Simulation summary

r2SCAN run on Nb24As17S10 in Cm finished: atomic volume = 18 Å³/atom
r2SCAN run on LiCu3N in Pm-3m finished: atomic volume = 11 Å³/atom